Simulation summary

| formula | space group | method | remark | calculated band gap of the surface at the semilocal level [eV] |
|---|---|---|---|---|
| Al2GeTe | I-42d | a search for surface states (r2SCAN) | may differ on a face or cut of like energy | 0.88 |
| Sr2YSbO6 | P2_1/c | a search for surface states (r2SCAN) | may differ on a face or cut of like energy | 2.80 |